Computed values

Task: estimate the r2SCAN meta-GGA result for monoclinic TaCr2Mo8 in C2/m, no. 12.
Answer: density of states within about 0.4 eV of the Fermi level 0.595 states/eV per atom

Task: estimate the HSE06 hybrid DFT result for orthorhombic Pd2In3Bi in Fmm2, no. 42 (remark: without LO-TO splitting).
Answer: top optical phonon 182 cm⁻¹

Task: estimate the DFT (PBEsol) result for tetragonal FeSbO4 (ferric antimonate) in I41md, no. 109 (under biaxial strain of +2.4% in the (001) plane, other dimensions fixed) (remark: doubtful: the gap is so narrow that the bands may be crossed or inverted).
Answer: calculated smallest direct gap 0.188 eV

Task: estimate the r2SCAN meta-GGA result for trigonal ZnHgSSe in P3m1, no. 156 (-3% (10-10) biaxial strain) (remark: without LO-TO splitting).
Answer: top optical phonon 314 cm⁻¹

Task: estimate the WC result for Nb6FePd in Pm-3.
Answer: density of states within about 0.2 eV of the Fermi level 0.829 states/eV per atom

Task: estimate the DFT-LDA result for rhombohedral KAgCl3 in R-3c, no. 167.
Answer: volume 23 Å³ per atom

Task: estimate the rVV10 result for monoclinic CH7N3O3 in P21/c, no. 14.
Answer: energy of formation -0.3 eV per atom

Task: estimate the DSH result for LiLa2AgO2Te2 in P-4m2.
Answer: calculated smallest direct gap 3.266 eV

Q: What does Stillinger-Weber (force field) give for Hg3ZnSe4 in Amm2 (+1% biaxial strain in the (100) plane)?
A: The volume is 27 Å³ per atom.

Task: estimate the r2SCAN meta-GGA result for monoclinic Ba2Bi2O5 in P21/c, no. 14 (-0.75% [010] uniaxial strain).
Answer: volume 19 Å³ per atom

Task: estimate the r2SCAN meta-GGA result for orthorhombic NbMoSi in Pnma, no. 62.
Answer: density of states within about 0.4 eV of the Fermi level 0.645 states/eV per atom

Q: What does r2SCAN meta-GGA give for tetragonal TiPtNi2Ge2 in P4mm, no. 99?
A: The elastic constant C33 is 289.4 GPa, the elastic constant C44 is 24.40 GPa, the Poisson's ratio (Hill average) is 0.400, the longitudinal speed of sound in a polycrystal is 4.748 km/s, the transverse speed of sound in a polycrystal is 1.942 km/s and the elastic Debye temperature is 272.7 K.

Q: What does DFT (PBEsol) give for cubic Hf3Pt in Pm-3n, no. 223 (remark: without LO-TO splitting)?
A: The top optical phonon is 208 cm⁻¹.

Task: estimate the HSE06 hybrid DFT result for rhombohedral CaTl2MoWO8 in R3m, no. 160.
Answer: calculated smallest direct gap 4.604 eV

Q: What does r2SCAN meta-GGA give for TlCuTiTe3 in P21/m?
A: The energy of formation is -0.6 eV per atom.

Q: What does PET-MAD-S 1.6 (machine-learned potential) give for rhombohedral Ga3AlNP3 in R3m, no. 160?
A: The lowest optical phonon at the zone centre (negative if imaginary) is 71.04 cm⁻¹.